DFT results

compound	case	functional	remark	bond length C-H [Å]	bond length C-O [Å]	bond length C-C [Å]	bond length C-O (to the surface) [Å]	height above the adsorbate-free surface's top heavy atom [Å]
dried amorphous SiO2, with strained, exposed Si and 1.4 free OH per nm²	C atom (in C7H6O; bonded to H, O and C, and to O of the surface) of reacted benzaldehyde (inserted into a surface Si-O bond), coverage 0.69 per nm²	r2SCAN+rVV10	one small patch, and a learned potential made the glass; the surface is metastable, as it has a lower form; other products may be lower	1.10	1.40	1.50	1.44	0.1